Computed values

Au(111) slab, initially bare, with O surface coverage of 6.9 atoms per square nanometre, 0.87 nm² supercell; r2SCAN+rVV10 (remark: a rebuilt layer, which a real surface needn't reach; this method missed its lab check on level shifts); WF 6.48 eV; work function change upon surface modification 1.21 eV
a 5-atom Al cluster on monolayer MoSe2, lowest form found, unreacted with the surface; r2SCAN+rVV10 (remark: this method missed its lab check); cluster binding energy per atom vs. separated adatoms on the surface (positive = bound) 0.79 eV; ΔE for detaching one adatom to infinite separation on the surface 1.06 eV; E_f/atom, referenced to the bulk metal 1.56 eV; binding energy per atom relative to free atoms (positive = bound) 2.18 eV; splitting energy into 3-atom + 2-atom adsorbed clusters 2.19 eV
freestanding (110)-oriented rutile GeO2 (P42/mnm) film 4 cation layers thick, (2×1) surface cell, 1 extra O in peroxide form per face per 36 Å²; r2SCAN+rVV10 (remark: not checked against measurements); mean bond length in cation plane 1 from each surface, averaged over both sides 1.897 angstrom; mean bond length in cation plane 2 from each surface, averaged over both sides 1.890 angstrom
hexagonal La2O3 (space group P-3m1), Fe substituting for La (FeLa), spin magnetic moments of 7 and 6 μB in charge states +2 and +1, respectively; r²SCAN (remark: the spin is unsure; the carrier changes its orbital on the way; one vibration describes it poorly; the host also self-traps holes; from an extrapolated curve; such barriers missed their lab check, and real ones can be far lower); classical barrier for hole capture at charge state +1 (configuration-coordinate diagram) 0.19 eV; Marcus barrier for hole capture in charge state +1 0.17 eV
ZrO2:(Y,Cl) in the polar Pca2₁ phase, 3.12% cation-site Y and 1.56% anion-site Cl, no applied stress, one quasirandom Zr31YO63Cl supercell, single-domain homogeneous reversal by way of the T phase (P4_2/nmc); r2SCAN+rVV10 (remark: not checked against measurements); ferroelectric switching energy barrier 50.2 meV per formula unit; energy difference between the reversed and initial states at fixed dopant positions 5.9 meV per formula unit; c-axis spontaneous polarization, half the polarization change on switching 52.6 μC/cm2
GaN, Fe–F complex (FeGa–FN), q = +2, S = 5/2, approximate Cs symmetry; PBEsol on HSE06 geometries; net spin magnetization summed over all F sites 0.08 electrons; net spin magnetization summed over all Fe sites 3.83 electrons; net spin magnetization summed over all Ga sites 0.16 electrons; net spin magnetization summed over all N sites 0.92 electrons
NH2/NH-terminated β-Si3N4(0001) (6.0 NH2 nm⁻², 6.0 NH nm⁻²), band of the Si-N stretch of NH2 bonded to Si (the lower in wavenumber of 2 such; one mode per cell) at the reacting site after the step N-HfCl(NH2)2* + NH3 → N-Hf(NH2)3* + HCl (earlier: HfCl4 binds at N-H and loses Cl as HCl, then NH3 replaces the grafted group's Cl with NH2, releasing HCl (twice)), 1.5 nm² surface cell; PBEsol (remark: the product may have lower forms); average length of the bonds undergoing the stretching vibration 1.754 angstrom
rhombohedral GeTe (space group R3m), polar rhombohedral structure, in biaxial tension in (11-20), equal strains in the plane, free along its normal; r²SCAN (remark: past the first instability in r2SCAN); in-plane normal stress along [1-100] at maximum stress (tension positive) 5.59 GPa; in-plane normal stress σ ⊥ [1-100] at σ_max (+ for tension) 1.61 GPa; shortest interatomic distance d(Ge–Te) at the highest stress for pairs that were neighbours before straining 2.76 angstrom; length of the longest original Ge–Te bond at the stress maximum 3.85 angstrom